Calculated properties

HSE06-D3(BJ)//r2SCAN+rVV10 predicts that the reaction Si (second layer) + Ge (top layer) → Si (top layer) + Ge (second layer) (direct exchange between the top two layers; the two bonded atoms swap places directly, with no adatom or vacancy to help) on clean Ge-terminated Si(001)-(2×1) (periodic surface cell, 2.36 nm²) (remark: not checked against measurements) has an activation energy of 1.81 eV, a reverse reaction barrier of 1.48 eV and an overall barrier height, largest energy difference between any state and a later, higher one of 1.91 eV.
ωB97M-V//r2SCAN+rVV10 gives the reaction HfI4 → HfI3* + I* on amorphous Al2O3 surface bearing 7.2 OH groups per nm² (simulation cell cross-section 1.11 nm²) (remark: r2SCAN+rVV10 missed its lab check on barriers; includes a surface proton's move; one patch of a glass that a learned potential made; other bonds change too; the slab has a lower form) an energy barrier with respect to the adsorbed state of 0.26 eV.
HSE06-D3(BJ)//r2SCAN+rVV10 gives the reaction CF3C2H4SH → C3H4F3S* + H* (by S-H scission, opening one of the surface's Si-N bonds) on a-Si3N4 with 4.3 NH2/nm² and 4.3 NH/nm² (simulation cell cross-section 1.16 nm²) (remark: r2SCAN+rVV10 missed its lab check on barriers; its edge-sharing tetrahedra may be unusually reactive; one patch of a glass that a learned potential made; the slab has a lower form) an energy barrier with respect to the adsorbed state of 0.77 eV and an apparent activation energy relative to the separated reactants of -0.09 eV.
rev-vdW-DF2//r2SCAN+rVV10 predicts that the reaction HfI4 → HfI3* + I* on bare TiN(100) slab (simulation cell cross-section 1.16 nm²) (remark: r2SCAN+rVV10 missed its lab check on barriers) has an energy barrier with respect to the adsorbed state of 1.02 eV and an apparent activation energy relative to the separated reactants of -2.43 eV.
r2SCAN+rVV10 gives the etch step (*Ge)SiCl3 + Cl(g) → *Ge• + SiCl4(g) (Cl• breaking the last Si-Ge back bond, from the Si side; once the site has reacted with 2 Cl2; Ge in place of two of the site's Si neighbours) on Si(100)-(2×1), with one Cl on each dimer atom (1.18 nm² cell) (remark: this method missed its lab check on barriers; includes the strain of a crowded layer; semilocal DFT tends to lower or remove radicals' barriers) a reaction barrier with respect to the adsorbed reactant of 0.40 eV and a reverse reaction barrier with the products still adsorbed of 4.84 eV.
r2SCAN+rVV10 predicts that the etch step SF4(g) → F (on 1 Ge) + SF3 (on 1 Ge) (SF4 breaking its S-F bond) on buckled-dimer p(2×2) phase of the pristine Ge(100) surface (supercell cross-section 1.28 nm²) (remark: not checked against measurements; no saddle was found; the barrier from the intact adsorbed state is unknown) has a barrier height above the first point on the reaction path of 0.00 eV.
r2SCAN+rVV10 gives the etch step (*O)3Si(SH) + H2O(g) → (*O)2Si(OH)(SH) + *OH (H2O breaking the Si-O back bond) on SiO2(101) surface in the α-cristobalite phase with a silanol number of 4.9 OH/nm² (single silanols) (supercell cross-section 1.63 nm²) (remark: this method missed its lab check on barriers) a reaction barrier measured from the adsorbed initial state of 1.78 eV, an ETS (relative to separated reactants) of 1.18 eV and an activation energy of the reverse reaction of 0.36 eV.
RPBE//r2SCAN+rVV10 predicts that the etch step *WF2 + *F → WF3(g) (the W is an adatom, and takes F from the terrace) on (110) surface of tungsten carrying 3.5 F per nm² on the terrace (1.13 nm^2 surface supercell) (remark: not checked against measurements; a higher saddle may lie on the way; a lower path may exist) has an activation energy of 0.96 eV and a reverse reaction barrier with the products still adsorbed of 0.09 eV.
HSE06-D3(BJ)//r2SCAN+rVV10 predicts that the reaction BuCCH → C6H9* + H* (by C-H scission; BuCCH = 1-hexyne) on amorphous HfO2 with 6.7 OH per nm² (1.19 nm² cell) (remark: r2SCAN+rVV10 missed its lab check on barriers; one patch of a glass that a learned potential made) has an energy barrier with respect to the adsorbed state of 1.08 eV and an apparent activation energy relative to the separated reactants of -0.06 eV.
rev-vdW-DF2//r2SCAN+rVV10 predicts that the reaction RuCpEt(CO)2 → Ru(C5H5)(CO)2* + Et* (RuCpEt(CO)2 = dicarbonyl(cyclopentadienyl)(ethyl)ruthenium) on clean Cu(111) (simulation cell cross-section 0.88 nm²) (remark: r2SCAN+rVV10 missed its lab check on barriers; a lower path may exist; the saddle may be that of another motion) has an energy barrier with respect to the adsorbed state of 0.98 eV and an apparent activation energy relative to the separated reactants of 0.36 eV.
r2SCAN+rVV10 predicts that the reaction Si-C + H2O → Si-OH + H-C of one molecule with one Si-C bond in hydrogenated amorphous silicon carbon nitride (SiCN:H) with 39 at.% H (model composition Si36N22C28H54) (at the bond site of the lowest-energy saddle point identified) (remark: barely checked against measurements; the glass is a bond-switching model; probably about 0.2 eV too low, to judge by coupled cluster on molecules) has a reaction barrier measured from the molecule's most stable state beside the bond of 0.93 eV.
HSE06-D3(BJ)//r2SCAN+rVV10 gives the etch step *Sr + *OH + HBr(g) → *Sr-Br + H2O(g) (HBr turning OH into H2O, with its Br going to Sr; once the site has reacted with 1 HBr) on SrTiO3(001) (tetragonal phase, SrO termination, no adsorbates) (1.21 nm^2 surface supercell) (remark: not checked against measurements; a barrierless path may exist; a higher saddle may lie on the way; no saddle was found) a forward activation energy, relative to the initial state (IS) of 1.07 eV.